Calculated properties

F at the Σ19 (116)[1-10] symmetric tilt grain boundary in bcc Mo, 1.63 solute atoms per nm² | DFT (PBEsol) (remark: the same calculation in r2SCAN missed its lab check) | segregation energy at the most favorable segregation site, referenced to the lowest-energy bulk Mo site (negative means segregation is favorable): -3.07 eV